isolated slab with 6 metal-atom layers built from bulk antipolar Pbca Hf$_{0.5}$Zr$_{0.5}$O$_2$ in the (100) orientation, indexing cell: 10.0 × 5.2 × 5.1 Å, cation order: alternating Hf/Zr planes, H$_2$O coverage: 1 per 27 Å² cell on each face; LDA on r²SCAN+rVV10 geometries (remark: not checked against measurements; sensitive to the arrangement of H); absolute vacuum-level difference between the two surfaces: 0.00 eV
freestanding HfO$_2$ membrane with (100) faces and 8 cation layers, derived from the tetragonal P42/nmc polymorph, indexing cell 3.6 Å × 3.6 Å × 5.2 Å, H$_2$O uptake of 1 per 37 Å² per side; LDA on r²SCAN+rVV10 geometries (remark: not checked against measurements; it may have no barrier to the lower form; sensitive to the arrangement of H; only metastable); absolute vacuum-level difference between the two surfaces: 1.02 eV